DFT-PBEsol predicts that KNa₂Au₃P₂ (space group R3̄m) (+3% shear deformation between [11̄00] and [0001]) has a lowest zone-centre optic mode frequency (negative when imaginary) of 34.97 cm-1.
BEEF-vdW gives K₂MoOF₅ (space group I4mm) a lowest zone-centre optic mode frequency (negative when imaginary) of -49.35 cm-1.
DFT-r2SCAN predicts that B2NP (space group P-4m2) (+1% biaxial strain in the (001) plane) has a cell volume per atom of 9 Å³/atom.
DFT (LDA) gives GeIBr (space group Pmn21) a theoretical E_g (direct) of 1.716 eV.